First-principles data

Compound & Space group & System & Method & Theoretical VBM–CBM gap [eV] \\
\hline
monoclinic Zr2Mo3Si4 & P2_1/c, no. 14 & (010) surface, slab thickness = 13.4 Å & HSE & 0.00 \\
cubic TaMnRuGa & F-43m, no. 216 & - & HSE & 0.00 \\
tetragonal Ta5Mo4Ni & P4/mmm, no. 123 & (110) surface, slab thickness = 6.8 Å & BEEF-vdW & 0.00 \\
rhombohedral Ti3W4 & R-3m, no. 166 & (0001) surface, slab thickness = 19.0 Å & WC & 0.00 \\
tetragonal Zr5Zn & P4/mmm, no. 123 & - & r²SCAN & 0.00 \\
orthorhombic Cd3S2Te & Imm2, no. 44 & (010) surface, slab thickness = 12.8 Å & r²SCAN & 1.33 \\
tetragonal CeSnS4 & P4/mmm, no. 123 & - & GGA-PBEsol & 0.00 \\
orthorhombic Ti5Pd & Cmmm, no. 65 & (100) surface, slab thickness = 4.4 Å & HSE & 0.00 \\
tetragonal V4Rh4Co & I4/mmm, no. 139 & (001) surface, slab thickness = 7.3 Å & HSE & 0.00 \\
monoclinic ordered Sn0.6Ge0.4SSe & Cm, no. 8 & two-dimensional (2D) nanosheet, 1 layer thick & HISS & 1.41 \\
tetragonal ordered Sr0.5Ca2.5Mg2 & P4/mmm, no. 123 & - & HSE & 0.00 \\
Nb3W2Mo2 & R-3m & (10-11) surface, 7.7 Å film & HISS & 0.00 \\
monoclinic SrAgAuSnSe4 & C2, no. 5 & - & HSE & 1.32 \\
TiTaCo2 & P4/mmm & (110) surface, 4.0 Å film & HSEsol & 0.00 \\
hexagonal MgGa2 & P6_3/mmc, no. 194 & - & r2SCAN+SOC & 0.00 \\
RuIr8 & - & (110) surface slab, parent-cubic {100} orientation, thickness of about 12 Å, with replacement of the outermost iridium by gold & HISS & 0.00 \\